DFT results

We ran r²SCAN+rVV10 on Cs2Ce2S5 (Cmce) and found that its ∂E_g/∂p is 1.1 meV/GPa, its calculated derivative of the band gap with respect to ln V is -0.05 eV, its calculated logarithmic volume derivative of the minimum direct bandgap is -0.08 eV and its hydrostatic bulk modulus is 43.4 GPa.
We ran r²SCAN on Ag2TaV2S6 (P-1) and found that its ∂E_g/∂p is -27.3 meV/GPa, its calculated derivative of the band gap with respect to ln V is 1.38 eV, its calculated logarithmic volume derivative of the minimum direct bandgap is 0.51 eV, its d ln μ/d ln V of the magnetic moment μ is 0.36 and its hydrostatic bulk modulus is 50.6 GPa.
We ran r²SCAN+rVV10 on InGaSn2S5 (Cmc21) and found that its ∂E_g/∂p is -144 meV/GPa, its calculated derivative of the band gap with respect to ln V is 4.23 eV, its calculated logarithmic volume derivative of the minimum direct bandgap is 4.19 eV and its hydrostatic bulk modulus is 29.3 GPa.
We ran r²SCAN+rVV10 on Na2PbBr4 (Cmmm) and found that its ∂E_g/∂p is -20.0 meV/GPa, its calculated derivative of the band gap with respect to ln V is 0.33 eV, its calculated logarithmic volume derivative of the minimum direct bandgap is 0.79 eV and its hydrostatic bulk modulus is 16.5 GPa.
When AlTiVO6 (P42nm) is calculated with r²SCAN, the ∂E_g/∂p is -2.2 meV/GPa, the calculated derivative of the band gap with respect to ln V is 0.48 eV and the hydrostatic bulk modulus is 216 GPa.
When BaTe2 (barium ditelluride) (C2/m) is calculated with r²SCAN+rVV10, the ∂E_g/∂p is -22.4 meV/GPa, the calculated derivative of the band gap with respect to ln V is 0.42 eV, the calculated logarithmic volume derivative of the minimum direct bandgap is 2.45 eV and the hydrostatic bulk modulus is 18.8 GPa.
We ran r²SCAN on Pr3SbO7 (Cmcm) (remark: 4f levels left out) and found that its ∂E_g/∂p is 32.9 meV/GPa, its calculated derivative of the band gap with respect to ln V is -4.36 eV, its calculated logarithmic volume derivative of the minimum direct bandgap is -4.46 eV and its hydrostatic bulk modulus is 133 GPa.
When AcHICl (R3m) is calculated with r²SCAN+rVV10, the ∂E_g/∂p is -59.1 meV/GPa, the calculated derivative of the band gap with respect to ln V is 1.15 eV, the calculated logarithmic volume derivative of the minimum direct bandgap is 1.03 eV and the hydrostatic bulk modulus is 19.4 GPa.
We ran r²SCAN on La2CuPtO6 (P21/m) and found that its ∂E_g/∂p is 3.2 meV/GPa, its calculated derivative of the band gap with respect to ln V is -0.51 eV, its d ln μ/d ln V of the magnetic moment μ is 0.35 and its hydrostatic bulk modulus is 157 GPa.
When MgF2 (magnesium fluoride) (I41/amd) is calculated with r²SCAN, the ∂E_g/∂p is 70.7 meV/GPa, the calculated derivative of the band gap with respect to ln V is -5.35 eV, the calculated logarithmic volume derivative of the minimum direct bandgap is -6.06 eV and the hydrostatic bulk modulus is 75.6 GPa. As measured, MgF2 (P42/mnm) has a bulk modulus of 99.1 GPa.
When C14H14MnN10 (P-1) is calculated with r²SCAN+rVV10, the ∂E_g/∂p is 7.0 meV/GPa, the calculated derivative of the band gap with respect to ln V is -0.11 eV, the calculated logarithmic volume derivative of the minimum direct bandgap is -0.21 eV, the d ln μ/d ln V of the magnetic moment μ is 0.00 and the hydrostatic bulk modulus is 16.0 GPa.
We ran r²SCAN+rVV10 on TiMoTe3F (P3m1) and found that its ∂E_g/∂p is -26.1 meV/GPa, its calculated derivative of the band gap with respect to ln V is 0.91 eV, its calculated logarithmic volume derivative of the minimum direct bandgap is -0.88 eV, its d ln μ/d ln V of the magnetic moment μ is 0.27 and its hydrostatic bulk modulus is 35.0 GPa.
When LaScS3 (Pnma) is calculated with r²SCAN, the ∂E_g/∂p is -14.4 meV/GPa, the calculated derivative of the band gap with respect to ln V is 1.09 eV, the calculated logarithmic volume derivative of the minimum direct bandgap is 1.09 eV and the hydrostatic bulk modulus is 75.8 GPa.
We ran r²SCAN+rVV10 on C14H12CoN4 (C2/c) and found that its ∂E_g/∂p is 1.3 meV/GPa, its calculated derivative of the band gap with respect to ln V is -0.01 eV, its calculated logarithmic volume derivative of the minimum direct bandgap is -0.04 eV, its d ln μ/d ln V of the magnetic moment μ is -0.03 and its hydrostatic bulk modulus is 5.0 GPa.
When SrGeWO6 (P312) is calculated with r²SCAN, the ∂E_g/∂p is 9.8 meV/GPa, the calculated derivative of the band gap with respect to ln V is -0.96 eV, the calculated logarithmic volume derivative of the minimum direct bandgap is -0.18 eV and the hydrostatic bulk modulus is 98.6 GPa.
We ran r²SCAN+rVV10 on C12H11NO3 (P-1) and found that its ∂E_g/∂p is -146 meV/GPa, its calculated derivative of the band gap with respect to ln V is 1.68 eV, its calculated logarithmic volume derivative of the minimum direct bandgap is 2.58 eV and its hydrostatic bulk modulus is 11.5 GPa.